## GeBi2Te4 in R3m, neutral bismuth-site vacancy (site 1 of 2), 28 atoms per supercell, pure elements as reference
PET-OMat-S (machine-learned potential) results
remark: doubtful: it includes the strain energy of another functional's geometry
defect formation energy: 1.33 eV

## AgCuAs2S2 in Pmn21, neutral silver-site vacancy, 24 atoms per supercell, pure elements as reference
DFT-PBE results
defect formation energy: 0.21 eV

## LiCrSi2O6 in C2/c, neutral Si-on-Cr antisite, 40-atom cell, from the pure elements
r2SCAN+rVV10 results
remark: doubtful: it includes the strain energy of another functional's geometry
defect formation energy: 1.15 eV

## Ge2CO2 in I-4m2, neutral oxygen-site vacancy, 25 atoms per supercell, pure elements as reference
PBE+D3(BJ) results
defect formation energy: 3.46 eV

## wurtzite GaN, neutral nitrogen-site vacancy, N-rich case, periodic cell with 36 atoms
DFT-PBEsol results
defect formation energy: 3.99 eV

## CrOCl, neutral chlorine-site vacancy in a sheet, 24 atoms per supercell, pure elements as reference
DFT-PBEsol results
defect formation energy: 2.76 eV

## ordered CdSe0.5Te0.5 in P-4m2, neutral tellurium-site vacancy, biaxially strained by +2% in the (001) plane, supercell of 32 atoms, pure-element chemical potentials
DFT-PBEsol results
defect formation energy: 2.50 eV

## AuAgZn2 in Fm-3m, neutral zinc-site vacancy, 32 atoms per supercell, pure elements as reference
DFT-PBEsol results
defect formation energy: 0.74 eV

## CuIn5Se8 in F-43m, neutral copper antisite on the selenium site (next to 1 Cu and 3 In), 28 atoms per supercell, pure elements as reference
r2SCAN+D3(BJ)-ATM results
defect formation energy: 3.41 eV

## zinc-blende GaAs in F-43m, neutral interstitial lithium, Ga-rich case, periodic cell with 32 atoms
MACE-MPA-0 (machine-learned potential) results
defect formation energy: -0.20 eV

## CdZnS2 in P-4m2, neutral Zn-on-Cd antisite, 32-atom cell, from the pure elements
DFT-PBEsol results
remark: doubtful: it includes the strain energy of another functional's geometry
defect formation energy: -0.26 eV

## cubic Li3Sb, neutral lithium-site vacancy (next to 8 Li), Li-rich case, periodic cell with 64 atoms
PBE+D3(BJ) results
remark: doubtful: it includes the strain energy of another functional's geometry
defect formation energy: 1.02 eV

## TiZnGa2 in P4/mmm, neutral Zn-on-Ti antisite, 32-atom cell, from the pure elements
DFT-PBE results
defect formation energy: 2.58 eV

## GaIn2P2As in P3m1, neutral phosphorus-site vacancy (next to 1 Ga and 3 In), 24 atoms per supercell, pure elements as reference
DFT (LDA) results
remark: doubtful
defect formation energy: 2.53 eV

## KInP2S7 in C2, neutral sulfur-site vacancy (site 2 of 4), 33 atoms per supercell, pure elements as reference
DFT-r2SCAN results
remark: doubtful: it includes the strain energy of another functional's geometry
defect formation energy: 1.31 eV

## LiHS in Pmc21, neutral lithium self-interstitial, 24 atoms per supercell, pure elements as reference
MS2 results
remark: doubtful: it includes the strain energy of another functional's geometry
defect formation energy: 1.04 eV

## hexagonal Ag2O, neutral oxygen-site vacancy, O-rich case, periodic cell with 27 atoms
SevenNet-l3i5 (machine-learned potential) results
defect formation energy: -0.90 eV

## CeLaH4 in R-3m, neutral cerium antisite on the lanthanum site, 24 atoms per supercell, pure elements as reference
MACE-MPA-0 (machine-learned potential) results
defect formation energy: 0.37 eV

## NbWSe4 in P-6m2, neutral selenium self-interstitial, 54 atoms per supercell, pure elements as reference
optB88-vdW results
remark: doubtful: it includes the strain energy of another functional's geometry
defect formation energy: 2.80 eV

## Sc6AlInN8 in P2/m, neutral Sc vacancy (site 1 of 4), 32-atom cell, from the pure elements
PET-OMat-S (machine-learned potential) results
defect formation energy: 9.13 eV

## In2AlGaN4 in Pm, neutral indium antisite on the gallium site, 32 atoms per supercell, pure elements as reference
DFT (LDA) results
defect formation energy: 1.42 eV

## Li3Ag in Fm-3m, neutral silver-site vacancy, Ag-rich case, periodic cell with 32 atoms
optB86b-vdW results
remark: doubtful: it includes the strain energy of another functional's geometry
defect formation energy: 0.94 eV

## ZrSiC2 in P3m1, neutral zirconium-site vacancy (site 2 of 3), 36 atoms per supercell, pure elements as reference
r2SCAN+rVV10 results
remark: doubtful: it includes the strain energy of another functional's geometry
defect formation energy: 8.30 eV

## BiSbSeTe2, neutral Te-on-Se antisite in a sheet, 35-atom cell, from the pure elements
SCAN results
remark: doubtful: it includes the strain energy of another functional's geometry
defect formation energy: 0.42 eV